* carbon-doped oxide (SiCOH) with two CH3 for every three Si (amorphous Si27C18O45H54 model), one CO2 molecule, at one cell's lowest site, centred 2.65 Å from the nearest atom of the undisturbed glass, closest contact O to H 2.66 Å, at rest: r2SCAN+rVV10 (remark: the glass is a bond-switching model) net molecular charge (Bader) -0.02 e, greatest distance between bonded atoms of the molecule 1.171 Å, largest shift in position of a host atom 0.49 Å, strain energy of the glass network 0.04 eV